SrCaCuSi₃ (Fmmm)
functional: DFT-r2SCAN
interband ε_2 at 3 eV: 13
interband ε_2 at 5 eV: 7.0

NaTlCa2Br6 (R3)
functional: r2SCAN+rVV10 shifted to the HSE06 gap
n_∞: 1.82
high-frequency dielectric constant ε_∞: 3.32
589 nm refractive index: 1.87
double refraction at long wavelengths: 0.025
birefringence at 589 nm: 0.028
Abbe value: 27

Mn₃CoIr₁₂ (P4/mmm)
functional: DFT-r2SCAN
computed band gap with SOC: 0.00 eV

Rb2Cu2PdBr6 (C2/m)
functional: DFT-HSE06
computed band-gap energy: 1.66 eV

Ca₃V₅O₁₂ (C2/c)
functional: r2SCAN+U
electron density-of-states effective mass: 6.7 m₀
effective density of states in the conduction band at room temperature: 4.3e+20 cm⁻³
energy separation to the next conduction band of the same spin: 0.00 eV
absolute energy difference between the majority- and minority-spin conduction band edges: 0.99 eV
effective mass of holes: 9.3 m₀
density of states effective mass of holes: 4.1 m₀

Ba2CaIn2As4 (C2/m)
functional: r2SCAN+rVV10
C44: 18.5 GPa
C55: 21.5 GPa
C66: 28.6 GPa
C15: -2.3 GPa
C25: -1.7 GPa
C35: 3.7 GPa

Sc₄Mg₃Zr (P4/mmm)
functional: DFT-r2SCAN
shortest Sc–Mg bond length: 3.18 angstrom
shortest Sc–Zr bond length: 3.18 angstrom

NbNiAs (Pnma)
functional: DFT-r2SCAN
4p-projected electron count per As site in the occupied bands: 3.7
mean energy of the filled arsenic 4p states measured from the Fermi level: -5.48 eV